GGA-PBE gives CdCs₂O₂ (space group I4/mmm) an enthalpy of formation of -1.1 eV/atom.